DFT results

According to DFT (r2SCAN), P-site S at the P core of the 90° Lomer dislocation in cubic gallium phosphide [F-43m] (Burgers vector 1/2⟨110⟩, line along ⟨110⟩, glide plane (001), core structure: 5/7 ring, one defect per 15.4 Å of line) (remark: the crystal between the cell's cores is strongly sheared) has a dNN(S), bulk, q = +1 of 2.45 Å and a Lowdin charge of S, bulk defect in charge state +1 of -0.10 e.
At the DFT (r2SCAN) level, S on C's site at the perfect screw dislocation in SiC [F-43m] (Burgers vector 1/2⟨110⟩, line along ⟨110⟩, core structure: glide set, reconstructed with a double period, one defect per 12.3 Å of line) shows a nearest-neighbor distance of S at the dislocation core, charge state +2 of 2.10 Å, a Löwdin atomic charge of S at the dislocation core (defect charge state +2) of -0.03 e, a lowest-energy site to core center distance (q = +2) of 3.0 Å and a ΔV/V (Voronoi) of its most favorable site in the clean core (q = +2) of 4.6 %.